* monoclinic AgRuF₇ in #14: r2SCAN+rVV10 density 4.65 g/cm³, energy above competing phases -2 meV/atom, cohesive energy 3.56 eV/atom
* hexagonal Hf₅BSb₃ in #193, (112̄0) face: r2SCAN surface energy 1.2 J/m2